Task: estimate the DFT (PBEsol) result for tetragonal WBaO4 (+4.5% [001]/[110] shear strain) (remark: doubtful).
Answer: m_h* (harmonic average over directions) 2.847 m0